Calculated properties

SrK2P4O12 [I-4, #82]
functional: DFT-r2SCAN
remark: without LO-TO splitting
maximum zone-center phonon frequency (no LO-TO splitting): 1272 cm-1

AgYS2 [R3m, #160]
functional: HSE06+D3
remark: without LO-TO splitting
maximum zone-center phonon frequency (no LO-TO splitting): 352 cm-1